Computed values

According to HISS+SOC, LaAu₂Si₂ (No. 139) has a lowest ω_opt(Γ) (< 0 if imaginary) of 65.89 1/cm.